Simulation summary

| Formula | Theory | ΔE$_{r}$ [eV] |
|---|---|---|
| the reaction of HF with H2Si in an H-capped Si4O4 ring | ωB97M-V (PySCF) | -0.391 |
| the reaction of HF with F3Si-OSi(OH)3 | MP2 (PySCF, basis: jun-cc-pV(Q+d)Z) | -0.059 |